Simulation summary

Formula	System	Functional	Remark	Energy relative to the preferred form with site symmetry -3 [eV]	Mean nearest-neighbor distance of Bi [Å]	Shortest nearest-neighbor distance of Bi [Å]	Longest nearest-neighbor distance of Bi [Å]	Displacement of Bi from the lattice site [Å]
In2O3 (Ia-3) with Bi on 1.56% of the In sites (4.8×10²⁰ cm⁻³)	periodic array of neutral dopants, site beside 6 O, at the undoped r2SCAN lattice, a competing form, moved to the site beside 6 O, site symmetry 2	r²SCAN	not checked against measurements	0.01	2.313	2.251	2.361	0.03